| compound | space group | functional | calculated band-gap energy [eV] |
|---|---|---|---|
| RbTiSeS2 | P-1 | hybrid DFT (HSE06) | 1.6 |